DFT results

Crystal & Space group & System & Theory & Remark & Result \\
\hline
cubic Ti$_{4}$As$_{3}$ & I$\bar{4}$3d & neutral interstitial As, 28-site supercell & HISS & - & DOS within ~0.4 eV of E$_{F}$ 0.472 states/eV per atom \\
triclinic Cd$_{3}$Pb$_{4}$SeTe$_{6}$ & P$\bar{1}$ & Na substitutional on Cd (site 2 of 2), 1 in every 6 substituted & PET-OMAD-S (machine-learned potential) & - & substitutional energy -0.7 eV \\
Rb2CaZn2S4 & C2/m & - & HSE06 & - & shortest interatomic distance 2.281 Å \\
cubic MgS$_{2}$ & Pa$\bar{3}$ & (001) surface, 15.2 Å slab & PBEsol & - & surface energy γ 0.5 J/m^2 \\
Sc2Bi3SbTe9 & P1 & - & r²SCAN+D3(BJ) & - & calculated largest gap near E$_{F}$ 1.082 eV; calculated highest occupied to lowest unoccupied eigenvalue gap 1.082 eV \\
tetragonal Sn$_{2}$PdMg$_{2}$ & I4$_{1}$/amd & (001) surface, 9.8 Å slab & N12 & doubtful & DOS within ~0.2 eV of E$_{F}$ 0.447 states/eV per atom \\
tetragonal Rh$_{2}$MgCa$_{2}$ & P4/mbm & (100) surface, 6.9 Å slab & PBEsol & - & surface energy γ 1.2 J/m^2 \\
trigonal Pt$_{3}$Nb$_{2}$S$_{6}$Se$_{4}$ & P3m1 & neutral S vacancy (site 3 of 6), 45-site supercell & vdW-DF3-opt2 & - & DOS within ~0.4 eV of E$_{F}$ 0.387 states/eV per atom \\
orthorhombic SrBa$_{2}$S$_{3}$ & Immm & (100) surface, 11.0 Å slab & LDA & - & electron affinity (EA) 2.4 eV \\
tetragonal Cr$_{2}$MoW$_{3}$ & P4/mmm & (110) surface, 4.3 Å slab & r²SCAN & - & mean distance to the closest neighbouring atom 2.450 Å; film thickness t from the outermost nuclear positions 2.144 Å; shortest interatomic distance 2.419 Å \\
Mo8Co5Ir3 & Fmm2 & - & rMS-RPBEl & - & DOS within ~0.4 eV of E$_{F}$ 0.863 states/eV per atom \\
monoclinic Sc$_{4}$GeO$_{8}$ & C2/m & (100) surface, 15.1 Å slab & vdW-DF3-opt2 & - & calculated lowest direct bandgap 3.288 eV \\
rhombohedral ZnHg$_{3}$Te$_{4}$ & R3m & (11$\bar{2}$0) surface, 6.8 Å slab & HSE06 & - & E$_{vac}$ − E$_{VBM}$ 5.4 eV \\
tetragonal Hf$_{5}$Te$_{4}$ & I4/m & (110) surface, 15.0 Å slab & PBEsol & - & work function Φ 3.5 eV \\
Hf2Ti4In2C & I4/mmm & neutral Hf interstitial, 36-atom cell & r²SCAN & - & DOS within ~0.4 eV of E$_{F}$ 0.834 states/eV per atom \\
tetragonal Zn$_{4}$VTi & P4/mmm & (110) surface, 7.7 Å slab & PBEsol & - & work function Φ 4.2 eV \\